Calculated properties

crystal, case, theory, remark, result
"amorphous Si₃N₄, surface groups: 4.3 NH₂/nm² + 4.3 NH/nm²", "reaction [C2H2N3]* + Ru(EtCp)2 → EtCp* + [C2H2N3]Ru(EtCp) (Ru(EtCp)2 = bis(ethylcyclopentadienyl)ruthenium) at a full inhibitor layer of 1,2,4-triazole (bound by triazole + NH2* → C2H2N3* + NH3; 3.4 per nm²), 1.16 nm² supercell, gas pressure 10 Pa", transition-state theory on HSE06-D3(BJ)//r2SCAN+rVV10, "not checked against measurements; from a constrained structure, not a true saddle; its edge-sharing tetrahedra may be unusually reactive; one patch of a glass that a learned potential made; the slab has a lower form; with estimated vibrations", log10(k/s⁻¹) from the adsorbed state at 250 °C -38.2
amorphous HfO₂ surface bearing 6.7 OH groups per nm², "reaction [C2H5O]* + MoCl5 → Cl* + [C2H5O]MoCl4 at a full inhibitor layer of ethanol (bound by EtOH + OH* → C2H5O* + H2O; 5.9 per nm²), less one molecule per cell,, 1.19 nm² supercell, gas pressure 10 Pa", transition-state theory on HSE06-D3(BJ)//r2SCAN+rVV10, "not checked against measurements; a structure isn't fully relaxed; from a constrained structure, not a true saddle; its electronic state is in doubt; one patch of a glass that a learned potential made; the top may be a constrained point on the way into the layer; with estimated vibrations", log10(k/s⁻¹) from the adsorbed state at 400 °C 7.2
amorphous Al₂O₃ surface bearing 7.2 OH groups per nm², "reaction MoCl5 → MoCl4* + Cl* at a full inhibitor layer of dichlorodimethylsilane (bound by SiMe2Cl2 + H* → SiC2H6Cl* + HCl; 3.6 per nm²), less one molecule per cell,, 1.11 nm² supercell, gas pressure 10 Pa", transition-state theory on HSE06-D3(BJ)//r2SCAN+rVV10, not checked against measurements; one patch of a glass that a learned potential made; the slab has a lower form; with estimated vibrations, log10(k/s⁻¹) from the adsorbed state at 400 °C 0.0
clean Ru(0001), "reaction Ru(C6H6)(chd) → Ru(chd)* + C6H6* (Ru(C6H6)(chd) = (benzene)(1,3-cyclohexadiene)ruthenium) at a full inhibitor layer of aniline (bound by aniline → C6H6N* + ½ H2; 1.9 per nm²), 1.57 nm² supercell, gas pressure 10 Pa", transition-state theory on rev-vdW-DF2//r2SCAN+rVV10, "not checked against measurements; from a constrained structure, not a true saddle; the inhibitors move aside, over an unknown barrier; the top may be a constrained point on the way into the layer; with estimated vibrations", log10(k/s⁻¹) from the adsorbed state at 250 °C 2.0
amorphous SiO₂ surface bearing 4.1 OH groups per nm², "reaction O-H* + Si2H6 → O-SiH3* + SiH4, 1.45 nm² supercell, gas pressure 10 Pa", transition-state theory on ωB97M-V//r2SCAN+rVV10, r2SCAN+rVV10 missed its lab check on sticking probabilities; a higher saddle may lie on the way; an unconfirmed saddle; one patch of a glass that a learned potential made; the slab has a lower form; with estimated vibrations, log10(k/s⁻¹) from the adsorbed state at 250 °C -6.8
clean W(110), "reaction [C2H3O2]* + Mo(MeCp)(CO)2(NO) → [C2H3O2]Mo(MeCp)(CO)(NO)* + CO (Mo(MeCp)(CO)2(NO) = dicarbonyl(methylcyclopentadienyl)(nitrosyl)molybdenum) at a full inhibitor layer of acetic acid (bound by AcOH → C2H3O2* + ½ H2; 7.4 per nm²), less one molecule per cell,, 1.48 nm² supercell, gas pressure 10 Pa", transition-state theory on optB88-vdW//r2SCAN+rVV10, not checked against measurements; an unconfirmed saddle; with estimated vibrations, log10(k/s⁻¹) from the adsorbed state at 250 °C -11.7